| compound | symmetry | theory | optimally tuned α_SR [%] | spatial spread of the Wannier orbital on which the hybrid functional is tuned [Å²] |
|---|---|---|---|---|
| SrPbS2 | P4/mmm, #123 | an optimally tuned hybrid (PBE-based) | 29.3 | 3.83 |
| cubic BaSnO3 | - | an optimally tuned hybrid (PBE-based) | 24.9 | 1.00 |
| InSeI | Pnma | an optimally tuned hybrid (PBE-based) | 43.4 | 2.41 |